ωB97M-V/SMD//B3LYP-D4 predicts that the intermediate in the aqueous cleavage of the Zr-N bond of Zr(OH)3-NH2 (a cluster model of the oxidised surface of a nitride of Zr) by HF with H3O⁺ (3 further explicit waters, etchant at 1 mol/L, its parts already together, a path on which the metal first binds the new group; at this point: with the bond whole and a new group other than water on the metal) has a Wiberg bond order between the central Zr and the leaving N of 0.33, an IAO partial charge of the central Zr of 1.79 e, an intrinsic atomic orbital (IAO) charge of the departing nitrogen of -0.81 e and a Wiberg index of the Zr–F bond just formed of 0.70.
ωB97M-V/SMD//B3LYP-D4 predicts that the second transition state in the aqueous cleavage of the Zr-N bond of ZrF3-NHZr(OH)3 (a cluster model of the oxidised surface of a nitride of Zr) by HF (3 further explicit waters, etchant at 1 mol/L, a path on which the metal first binds the new group; at this point: Zr-N breaks) has a Wiberg bond order between the central Zr and the leaving N of 0.05, an IAO partial charge of the central Zr of 1.94 e and an intrinsic atomic orbital (IAO) charge of the departing nitrogen of -0.95 e.